DFT results

Formula	Symmetry	System	Method	Result
Cs2 Pb2 Se4 Sr1	C2/m	biaxial ε∥ = -1%, (001) plane	optPBE-vdW	strain-induced change in total energy 1.000 meV atom⁻¹; avg. in-plane stress (+ = tension) -0.407 GPa
A15 V3Pt	-	-0.75% [110] uniaxial strain	CHGNet 0.3.0 (machine-learned potential)	strain-induced change in total energy -0.042 meV atom⁻¹; uniaxial stress σ (positive in tension) -0.091 GPa
rock-salt tantalum(IV) carbide	-	+3% [111] uniaxial strain, lateral dimensions fixed	PET-MAD-S 1.6 (machine-learned potential)	strain-induced change in total energy 11.41 meV atom⁻¹; uniaxial stress σ (positive in tension) 11.11 GPa
hexagonal gallium mononitride	-	biaxial ε∥ = +2%, (10-10) plane	WC	strain-induced change in total energy 10.84 meV atom⁻¹; avg. in-plane stress (+ = tension) 7.207 GPa
titanium orthosilicate	Cmmm	[010], [001] shear strain component = +4.5%	rigid-ion Morse (force field)	strain-induced change in total energy 3.712 meV atom⁻¹; tangential stress 2.951 GPa
ordered Hf0.2Ti0.8S2	C2/m	biaxial ε∥ = +0.8%, (001) plane	rVV10	strain-induced change in total energy 0.806 meV atom⁻¹; avg. in-plane stress (+ = tension) 0.811 GPa
Al4 In1 P4 Sb1	R3m	+3% [11-20] uniaxial strain	PET-OMat-S (machine-learned potential)	strain-induced change in total energy 5.758 meV atom⁻¹; uniaxial stress σ (positive in tension) 2.615 GPa
Sc2AlN3	P-3m1	+0.8% biaxial strain in the (0001) plane	r²SCAN	strain-induced change in total energy 2.068 meV atom⁻¹; avg. in-plane stress (+ = tension) 4.278 GPa
H6 Ru1 Sr2	Fm-3m	biaxial ε∥ = +2%, (001) plane	mBEEF	strain-induced change in total energy 3.213 meV atom⁻¹; avg. in-plane stress (+ = tension) 2.257 GPa
ordered Ga0.5Al0.5N	R-3m	+2.25% [0001] uniaxial strain, lateral dimensions fixed	r²SCAN	strain-induced change in total energy 8.418 meV atom⁻¹; uniaxial stress σ (positive in tension) 13.80 GPa
Cs2 Pd2 Pt1 Se4	Fmmm	biaxial ε∥ = -1.5%, (010) plane	r²SCAN	strain-induced change in total energy 1.445 meV atom⁻¹; avg. in-plane stress (+ = tension) -0.524 GPa
NaAg4Cl5	I4/mmm	-0.75% uniaxial strain along [001]	GFN1-xTB (tight binding)	strain-induced change in total energy 0.300 meV atom⁻¹; uniaxial stress σ (positive in tension) -0.602 GPa